{"compound": "CaZn(SeCN)4", "space_group": "P1", "method": "r2SCAN meta-GGA", "magnetic moment [μB/atom]": 0.00}